Computed values

At the SCAN+rVV10 level, a H-for-O substitution (H_O) in cubic SrTiO3 in Pm-3m (1 in 24) (remark: doubtful: it includes the strain energy of another functional's geometry) shows an energy of substitution of 4.64 eV.
According to DFT-PBEsol, a Ge-for-Si substitution (Ge_Si) in B1 Cr5 Si3 in P63/mcm (1 in 12) has an energy of substitution of 0.85 eV.
At the mBEEF level, a Br-for-Se substitution (Br_Se) in Mg4 Se1 Te3 in R3m (1 in 4) (remark: doubtful: it includes the strain energy of another functional's geometry) shows an energy of substitution of 1.89 eV.
According to SevenNet-l3i5 (machine-learned potential), a Ga-for-Si substitution (Ga_Si) in Si1 Sn3 Zr5 in P63/mcm (1 in 4) has an energy of substitution of 0.42 eV.
According to vdW-DF, a Cu-for-Li substitution (Cu_Li) (13-fold site) in Li2 Sb1 in P31c (1 in 36) (remark: doubtful) has an energy of substitution of 1.41 eV.
According to DFT (r2SCAN), a Cd-for-Zn substitution (Cd_Zn) (site 2 of 2) in Mg1 O3 Zn2 in P21/m (1 in 8) has an energy of substitution of 1.26 eV.
At the DFT (r2SCAN) level, a Zr-for-Hf substitution (Zr_Hf) in Cu1 Hf1 Pd2 in Pmmn (1 in 8) shows an energy of substitution of 0.05 eV.
According to DFT (r2SCAN), Fe substituting for Ni in Ru3NiAl4 in I4/mmm (1 in 4) (remark: doubtful) has an energy of substitution of 1.07 eV.